[B2GP-PLYP-D3(BJ)//ωB97X-D3(BJ)] dissociative (e,2e) ionization of gas-phase As(OH) to OH⁺ and neutral As (remark: not checked against measurements): thermodynamic threshold energy at 0 K = 16.13 eV
[binary-encounter-Bethe (BEB) theory on Hartree-Fock orbitals with an ωB97M-V threshold] gaseous SiPh(OMe), name: methoxo(phenyl)silicon (remark: not checked against measurements): maximum of the total ionization cross section σ_ion(E) for electron collisions = 20.2 Å², electron energy at the ionization cross section maximum = 72 eV
[DFT-r2SCAN] YIr3 (space group R-3m), r2SCAN structure: G/A (ballistic) across (0001) = 0.526 ×10¹⁵ S/m², G/A (ballistic) across (10-10) = 0.487 ×10¹⁵ S/m², G/A (ballistic) across (11-20) = 0.487 ×10¹⁵ S/m², G/A (ballistic) across (10-11) = 0.491 ×10¹⁵ S/m²
[r2SCAN+rVV10] amorphous Al2O3 with 7.2 OH per nm², reaction [C6H6N]* + Mo(PhEt)2 → [C6H6N]Mo(PhEt)* + PhEt (Mo(PhEt)2 = bis(ethylbenzene)molybdenum) at a full inhibitor layer of aniline (bound by aniline + OH* → C6H6N* + H2O; 4.5 per nm²), 1.11 nm² cell (remark: not checked against measurements; one patch of a glass that a learned potential made; the slab has a lower form): adsorbed-product state energy with respect to the isolated reactants = 1.49 eV, reaction energy including product desorption, relative to the separated reactants = 2.02 eV
[r2SCAN on r2SCAN+rVV10 geometries] freestanding (111)-oriented Hf0.5Zr0.5O2 thin film 5 cation layers thick, cut from the ferroelectric orthorhombic Pca2_1 phase, polar axis c, Hf and Zr in alternate planes, at -3% biaxial strain, bare, faces named by its polarization as cut (remark: not checked against measurements; the film left that phase as it relaxed, and what it became depends on the search): surface excess energy per unit area, averaged over both sides and referenced to the equally strained crystal = 1.092 J/m², formation energy from unstrained monoclinic (P21/c) bulk = 439.9 meV per cation, vacuum level on the side the polarization points toward minus that on the opposite side = 0.37 eV
[DFT-r2SCAN] NiSi2 (nickel disilicide) (space group Fm-3m), fluorine diffusing interstitially, path: the lowest for long-range travel (remark: not checked against measurements): barrier height for migration = 1.02 eV, migration volume ΔV_m = ∂E_m/∂P = 6.9 Å3, biaxial strain sensitivity of the activation energy for migration, (001) plane, tension positive, signed minimum over orientations = -128 meV/%, strain derivative of the migration barrier for biaxial strain in the (001) plane (tensile positive), maximum over orientations = 14 meV/%, lowest (signed) strain coefficient of the migration energy among orientations, under uniaxial tension along [100] = -46 meV/%, max. dE_m/dε over orientations (uniaxial stress ∥ [100], tensile ε > 0) = 37 meV/%
[RPBE] Cu on Si sites at the (211) twin boundary in C11b MoSi2, one solute per 0.85 nm² of boundary area (remark: not checked against measurements): change in Griffith work of interfacial separation per solute atom (Rice-Wang, negative if embrittling), solute at the energetically preferred site on either fracture surface = 0.23 eV
[PBEsol on rescaled r2SCAN geometries] RuAl (ruthenium aluminide) (space group Pm-3m), bound P–vacancy pair, with the vacancy on the Al site,, 8 Ru and 6 Al around the phosphorus atom (remark: not checked against measurements; the lone vacancy reconstructs, with one Ru atom moved from its own site to a site of Al): interstitial P–vacancy binding energy without zero-point correction (positive = attractive) = 7.05 eV, trapping energy of interstitial phosphorus at the vacancy (positive if trapping is favourable, including r2SCAN zero-point energy) = 7.09 eV
[r2SCAN+rVV10] silicon-doped, cation-deficient AlN, hexagonal BN-like polymorph with planarity enforced, 6.25% dopant and 2.08% compensating vacancies on cation sites, fully relaxed Al44Si3N48 supercell, one special quasi-random structure (remark: not checked against measurements): a lattice parameter = 3.275 Å, c-axis lattice constant = 4.137 Å
[r2SCAN+rVV10] an antiparallel bilayer of HfSe2 in AbC AcB stacking, at +4% biaxial strain, sites lettered from the bottom, anions in capitals (remark: not checked against measurements): interlayer spacing d (between the facing atomic planes) = 3.198 Å, potential step (top vacuum minus bottom vacuum) = 30.8 mV, interlayer C-mode frequency (rigid-layer approximation) = 11.8 cm⁻¹, interlayer breathing mode of rigid layers = 25.8 cm⁻¹, interlayer electrostatic potential difference (top minus bottom, averaged over each layer's atoms) = 24.2 mV, electron transfer between the layers (positive when the upper layer gains electrons) = -0.71 ×10¹² cm⁻²
[DD-r2SCAN] beta-Si3N4 (space group P63/m), Y on Si's site, net spin 1 μB at charge 0 and 0 μB at charge -1 (remark: such barriers missed their lab check, and real ones can be far lower): activation barrier for capture of a hole at charge -1, Marcus model = 0.03 eV
[optB88-vdW//r2SCAN+rVV10] bare TiN(100), reaction MoF6 → MoF5* + F* at a full inhibitor layer of acetic acid (bound by AcOH → C2H3O2* + ½ H2; 5.6 per nm²), 1.78 nm² cell (remark: not checked against measurements; other bonds change too; the inhibitors move aside, over an unknown barrier): adsorbed-product state energy with respect to the isolated reactants = -1.55 eV
[r2SCAN with HSE06 band edges] Al3N4Y (space group Cm), zinc replacing aluminum, ordered alloy, Wyckoff position 2a, neighbors: 4 N, mean distance 1.96 Å, optimal growth conditions for incorporation on this site, element-referenced chemical potentials Zn: 0 eV, Al: -2.23 eV (remark: the host itself is unstable; the chemical potentials are unsure; not checked against measurements): defect formation energy at the valence band maximum (q = +3) = 0.50 eV, defect formation energy at the valence band maximum (q = +2) = 1.08 eV, defect formation energy at the valence band maximum (q = 0) = 1.50 eV, defect formation energy at the valence band maximum (q = -1) = 2.47 eV, defect formation energy at mid-gap = 0.62 eV
[ωB97M-V//PBE0-D3(BJ)] the gas-phase reaction Ti(nPr)(OMe)3 → TiH(OMe)3 + propene (remark: not checked against measurements): single-step barrier height in enthalpy at 298 K = 142.8 kJ mol⁻¹, one-step free-energy barrier, ΔG‡, at T = 298 K and p = 1 bar = 150 kJ mol⁻¹, one-step free-energy barrier, ΔG‡, at T = 500 K and p = 1 bar = 152 kJ mol⁻¹, one-step free-energy barrier, ΔG‡, at T = 700 K and p = 1 bar = 154 kJ mol⁻¹
[DFT-HSE06] c-indium(III) oxide, sodium diffusing interstitially, path: the lowest for long-range travel, charge +1 (remark: a rival form or path lies close; not checked against measurements): minimum eigenvalue of ΔP_ij = P_ij(saddle) − ⟨P_ij(ground state)⟩, averaged over orientations, P being the elastic dipole tensor (positive for expansion) = -2.1 eV, middle eigenvalue of ΔP = P_saddle − ⟨P_ground state⟩, with ⟨ ⟩ the average over orientations (positive for lattice expansion) = 8.0 eV, largest principal value of the saddle-point elastic dipole tensor relative to the orientationally averaged ground-state dipole tensor (positive for lattice expansion) = 12.2 eV
[r2SCAN+rVV10] ZrO2:Bi (Pca2₁, 18.8% cation-site substitution, 4.69% of O sites vacant for charge balance), zero stress, one Zr26Bi6O61 SQS supercell, best unconstrained minimum-energy path found for switching 32 f.u. (remark: a more distorted form of the stress-free polar phase is lower): cell volume per cation at the saddle point = 35.31 Å3, calculated band-gap energy (at the transition state) = 2.60 eV
[PBEsol ΔSCF on r2SCAN+rVV10 geometries] 0.5 ML O(3-fold hollow)/Mo(110)-(2×1), surface Mo atom (bonded to 10 Mo, and to O of the adsorbate; 1.2 Å below the adsorbate-free surface's top heavy atom) beside reacted HCOOH (split into CHO2 (on Mo) and H (on O)), surface coverage 0.89 nm⁻² (remark: other products may be lower): binding energy E_b of the molybdenum 3d5/2 level with respect to the Fermi energy after calibration to one experimental line = 227.70 eV, Mo 3d5/2 CLS relative to the substrate component = -0.20 eV
[ωB97M-V//ωB97X-D3(BJ)] the gas-phase dissociation Co(SiH3)(CO)4⁺ → Co(SiH3)(CO)3⁺ + CO (remark: not checked against measurements; far from the other functionals; the double hybrid and the other functionals disagree): energy change on dissociation at 0 K = 0.89 eV
[r2SCAN+rVV10] acetylacetone (enol) adsorbed on hydroxylated wurtzite ZnO(0001), with 5.6 bridging OH per nm², molecular adsorption, coverage 0.92 nm⁻² (remark: the slab has an unscreened polarization field; at best metastable, as a reacted form is lower in r2SCAN+rVV10; a bond of the surface opens): largest adsorption-induced change in O-H bond length = -0.028 Å
[LAK on r2SCAN geometries] low-density non-crystalline InGaZnO4 (mass density 5.53 g/cm³), Zn atom (bonded to 4 O; 3.43 Å from the defect) at an O vacancy holding two H (charge 0; as two H on metals; the missing O was bonded to 1 In, 1 Ga and 1 Zn; nearest metals Zn at 2.6 Å, In at 2.6 Å, Ga at 2.7 Å, Zn at 2.9 Å and Zn at 3.2 Å) (remark: such values missed their lab check; a learned potential made the glass): electric quadrupole interaction constant C_Q(⁶⁷Zn) = -5.7 MHz
[HSE06 on r2SCAN geometries] a-In–Ga–Zn–O with cation ratio In:Ga:Zn = 2:1:1, O atom (bonded to 1 In and 2 Ga; 2.72 Å from the defect) at an O vacancy holding one H (charge -1; as H on metal; the missing O was bonded to 3 In and 1 Zn; nearest metals Ga at 1.6 Å, In at 1.7 Å, In at 2.4 Å, Zn at 3.0 Å and In at 3.6 Å) (remark: such values missed their lab check; a learned potential made the glass; metals trap two of the electrons, and in HSE06 such forms are almost never as stable as charge +1): ¹⁷O NMR quadrupolar coupling parameter C_Q = 4.95 MHz
[DFT-r2SCAN] a-In–Ga–Zn–O with cation ratio In:Ga:Zn = 1:3:2, O atom (bonded to 2 Ga and 2 Zn; to 2 Ga and 1 Zn without the defect; 3.46 Å from the defect) at interstitial H (charge -1; as H on metal; nearest metals Ga at 1.6 Å, Ga at 2.4 Å, Zn at 2.4 Å, Ga at 2.8 Å and Zn at 2.9 Å) (remark: not checked against measurements; a learned potential made the glass; usually not the lowest form at this charge; includes a lasting rearrangement of the glass; without the cell's charged background, about 0.2 eV higher per unit of positive charge; with the core hole its sign may differ): initial-state O 1s binding energy relative to the average for oxygen in the defect-free film = 0.13 eV, ΔE_B(O 1s, initial state) with respect to the same site in the defect-free cell = 0.02 eV
[DFT-r2SCAN] Mn at the (10-12)[1-210] symmetric tilt grain boundary of hcp Ru, solute on the roomiest Ru site, 0.69 nm² of boundary per solute atom (remark: this method missed its lab check): segregation energy from substitutional solution in bulk ruthenium (negative when the solute is bound) = -0.16 eV
[HSE06-D3(BJ)//r2SCAN+rVV10] amorphous MoO3 with 4.1 OH/nm² (model of the native oxide on Mo), tricarbonyl(trimethylenemethane)ruthenium adsorbed on a full inhibitor layer of acetic acid (bound by AcOH + OH* → C2H3O2* + H2O; 4.1 per nm²), less one molecule per cell,, 1.46 nm² of surface per supercell (remark: not checked against measurements; a structure isn't fully relaxed; one patch of a glass that a learned potential made; the reference layer relaxed to a lower form): molecular adsorption energy (negative if bound) = -0.58 eV